When CuIr2O6 (space group P42/mnm, tetragonal) is calculated with r2SCAN+U+rVV10, the ΔE_f is -0.89 eV atom⁻¹.
We ran DFT-r2SCAN on BeH(BH4) (space group I212121, orthorhombic) and found that its ΔE_f is -0.10 eV atom⁻¹.
We ran r2SCAN+rVV10 on Cu2RuS3 (space group Pc, monoclinic) and found that its ΔE_f is -0.40 eV atom⁻¹.
We ran r2SCAN+U+rVV10 on Mo4SeF16 (space group P-1, triclinic) and found that its ΔE_f is -2.55 eV atom⁻¹.
We ran DFT-r2SCAN on GaNb3N6 (space group P1, triclinic) (non-spin-polarized) and found that its ΔE_f is -0.89 eV atom⁻¹.
When Fe9(OH)27·5H2O (space group P1, triclinic) is calculated with r2SCAN+U+rVV10, the ΔE_f is -1.22 eV atom⁻¹.
We ran r2SCAN+rVV10 on BiZn2Mn2AlTe4 (space group R3m, rhombohedral) and found that its ΔE_f is -0.41 eV atom⁻¹.
We ran r2SCAN+U on BeMn3O4 (space group I-42m, tetragonal) and found that its ΔE_f is -2.18 eV atom⁻¹.
We ran DFT-r2SCAN on Fe4CoIr3 (space group Im-3m, cubic) and found that its ΔE_f is -0.17 eV atom⁻¹.
When Ta2Te5 (space group C2/m) is calculated with r2SCAN+rVV10, the ΔE_f is -0.33 eV atom⁻¹.
We ran DFT-r2SCAN on La2ScNiPt2C4 (space group Cmcm) and found that its ΔE_f is -0.42 eV atom⁻¹.
When CuAlSnF7 (space group P212121) is calculated with r2SCAN+rVV10, the ΔE_f is -2.78 eV atom⁻¹.